Simulation summary

MgHfZn in #129, (100) slab, 4.8 Å thick film by GGA-PBEsol => electronic density of states near the Fermi level (within about 0.2 eV) 0.386 states/eV per atom
Sc<sub>2</sub>TaNbGe<sub>2</sub> in #115, (001) slab, 14.7 Å thick film by vdW-DF-C09 (remark: doubtful: it includes the strain energy of another functional's geometry) => surface energy per unit area 1.38 J/m²
Rh<sub>2</sub>Co<sub>3</sub>Ni in #156, (11-20) slab, 5.1 Å thick film by SevenNet-0 (machine-learned potential) => surface energy per unit area 2.14 J/m²
Sn5Ge4Si3 in Cm, neutral Si vacancy (next to 3 Ge and 1 Si), 36-atom cell, from the pure elements by PET-OMat-S (machine-learned potential) => ΔE<sub>f</sub> 0.26 eV
Fe2PtPd in P4/mmm by r²SCAN => net spin moment 1.73 μB per atom
La4MnOS6 in P63mc, neutral S vacancy (5-fold site), 24-atom cell, from the pure elements by r²SCAN (remark: not the ground state; doubtful: the run may have ended in a false, metastable or unconverged electronic or spin state) => ΔE<sub>f</sub> 4.28 eV
NbWMo2 in Immm, (100) surface, 6.3 Å film by HSE (remark: doubtful: it includes the strain energy of another functional's geometry) => surface energy per unit area 3.75 J/m²
BiInSb2Te6 in P1, neutral Sb vacancy (site 2 of 2), 30-atom cell by rVV10 => electronic density of states near the Fermi level (within about 0.4 eV) 0.637 states/eV per atom
Ca<sub>2</sub>Ag<sub>4</sub>Al<sub>5</sub> in #69, Sn<sub>Al</sub> center (site 3 of 3), substituted fraction x = 1/15 by HSE12s => electronic density of states near the Fermi level (within about 0.4 eV) 0.286 states/eV per atom
Rh<sub>3</sub>Pt<sub>7</sub> in #12 by SOGGA => electronic density of states near the Fermi level (within about 0.2 eV) 1.814 states/eV per atom
Zr<sub>2</sub>N<sub>2</sub>S in #164, C<sub>N</sub> center, substituted fraction x = 1/12 by r²SCAN => ΔE<sub>sub</sub> 4.09 eV
SnGe in R3m, neutral Ge vacancy (site 1 of 7), 42-atom cell by HISS => electronic density of states near the Fermi level (within about 0.4 eV) 0.152 states/eV per atom